With DFT-PBE, we obtain for Pd substituting for Cu in CuCo2BiO4 (P-1) (1 in 4) (remark: doubtful: it includes the strain energy of another functional's geometry) a substitution energy of -0.4 eV.